{"formula": "In4GaAs5", "sg": "Cm", "case": "neutral As vacancy (site 5 of 5), 30-atom cell", "xc": "PBEsol", "calculated HOMO-LUMO energy gap ΔEHL [eV]": 0.000}
{"formula": "Cs₂Ni₃S₄", "sg": "#194", "case": "bismuth at the nickel position (Bi_Ni), 1 in 12", "xc": "DD-r2SCANH", "calculated HOMO-LUMO energy gap ΔEHL [eV]": 0.000}